Calculated properties

Crystal	Theory	Remark	Adsorption energy from the free atom (negative if bound) [eV]
single V atom adsorbed on Co(0001)	RPBE	the same calculation in r2SCAN+rVV10 missed its lab check on metal adatoms; functionals disagree on its spin	-3.916
a single Ir adatom on Cu(100) under 1.5% of biaxial compression	RPBE	the same calculation in r2SCAN+rVV10 missed its lab check on metal adatoms	-4.278
single Mo adatom on a pseudomorphic Pd bilayer on Mo(110)	PBEsol	the same calculation in r2SCAN+rVV10 missed its lab check on metal adatoms; a lower site may have been missed; the adatom is metastable, as it's lower once it enters or rearranges the surface; the adatom is partly embedded, or the surface buckles under it; the added element's arrangement is assumed	-5.159
lone Cu adatom on the Sn-alloyed Ru(0001) surface, with Sn in 25% of top-layer sites	r2SCAN+rVV10	this method missed its lab check on metal adatoms; the slab's magnetism may be an artefact; the added element's arrangement is assumed	-3.347
isolated Ir adatom on W(110) under 3% biaxial tensile strain	PBEsol	the same calculation in r2SCAN+rVV10 missed its lab check on metal adatoms	-8.593
a single S adatom on bare TiN(100)	RPBE	not checked against measurements; the program warned about an electronic state	-3.688
a single Ir adatom on graphene	PBEsol	the same calculation in r2SCAN+rVV10 missed its lab check on metal adatoms	-1.880
single Ir adatom on a pseudomorphic Ru bilayer on Ir(111)	r2SCAN+rVV10	this method missed its lab check on metal adatoms; the added element's arrangement is assumed	-6.401
Mo_1 on clean TiC(100)	r2SCAN+rVV10	this method missed its lab check on metal adatoms	-3.213
individual platinum atom adsorbed on Si(111) whose outermost atoms are each terminated by one hydrogen atom	rev-vdW-DF2	the same calculation in r2SCAN+rVV10 missed its lab check on metal adatoms; it lies within the top layers, so is no ordinary adatom	-4.594
a single Cu adatom on Ta(110) with Ti in a quarter of its top layer	RPBE	the same calculation in r2SCAN+rVV10 missed its lab check on metal adatoms; the added element's arrangement is assumed	-3.300
a single Zr adatom on Ni(111)	r2SCAN+rVV10	this method missed its lab check on metal adatoms	-6.229
lone nitrogen adatom on otherwise adsorbate-free β-Mo₂N(001)	rev-vdW-DF2	not checked against measurements	-6.310
a single Cl adatom on bare α-Al2O3(0001)	r2SCAN+rVV10	not checked against measurements; may depend on the cell and k-mesh	-1.853
isolated Cu adatom on 2 ML of pseudomorphic Ru on Rh(111)	PBEsol	the same calculation in r2SCAN+rVV10 missed its lab check on metal adatoms; the added element's arrangement is assumed	-3.480
Pd_1 on monolayer MoS₂	r2SCAN+rVV10	this method missed its lab check on metal adatoms	-2.643